Calculated properties

Sc₄Ir₇Ge₆ [Im3̄m] by DFT-HSE06 → density of states within about 0.4 eV of the Fermi level 0.313 states/eV per atom
K₂IrO₄ [C2/m], neutral vacancy on the Ir sublattice (V_Ir), 28-atom supercell by DFT-HSE06 → density of states within about 0.4 eV of the Fermi level 0.115 states/eV per atom, spin polarisation near the Fermi level 95.03 %, net spin moment of the cell 1 μB
TiTaMn₄ [F4̄3m], Mn-site Mg (Mg_Mn), substitution level 1/16 by DFT-r2SCAN (remark: doubtful: the cells may be in different spin or electronic states, so their differences needn't come from the stated change) → density of states within about 0.4 eV of the Fermi level 0.807 states/eV per atom, spin polarisation near the Fermi level -6.02 %, net spin moment of the cell 17.25 μB, largest spin moment on one atom 2.659 μB
Mg₂ScCd [I4/mmm] by r2SCAN-L → density of states within about 0.4 eV of the Fermi level 0.531 states/eV per atom
MgAgPdZn [Pmmm] by DFT-PBEsol → density of states within about 0.4 eV of the Fermi level 0.348 states/eV per atom
SrCo₃Ge₂ [P6/mmm] by rev-vdW-DF2 → density of states within about 0.4 eV of the Fermi level 0.918 states/eV per atom
MnRu₁₅Si₈ [Cm] by DFT-PBEsol → density of states within about 0.4 eV of the Fermi level 0.783 states/eV per atom, spin polarisation near the Fermi level -0.52 %, largest spin moment on one atom 2.384 μB
CoFePd3Ni3 [P4mm] by DFT-PBEsol → density of states within about 0.4 eV of the Fermi level 1.224 states/eV per atom, spin polarisation near the Fermi level -67.03 %, largest spin moment on one atom 3.040 μB
In₄Al₂N₅As [Cm], neutral vacancy on the In sublattice (V_In) (site 1 of 4), 36-atom supercell by r2SCAN-L → density of states within about 0.4 eV of the Fermi level 0.197 states/eV per atom
alpha-iron by DFT (LDA) → density of states within about 0.4 eV of the Fermi level 1.021 states/eV per atom, spin polarisation near the Fermi level 27.02 %, largest spin moment on one atom 2.042 μB; vs observed: ordered moment 2.18 μB (for Fe, spin moment, 3d plus 4s, neutron diffraction)
CoAu2Cu3Sn6 [P3m1], neutral Sn vacancy (site 3 of 6), 36-atom cell by DFT (LDA) → density of states within about 0.4 eV of the Fermi level 0.469 states/eV per atom
TaRu₃ [P6₃/mmc], neutral vacancy on the Ta sublattice (V_Ta), 24-atom supercell by r2SCAN+SOC → density of states within about 0.4 eV of the Fermi level 1.087 states/eV per atom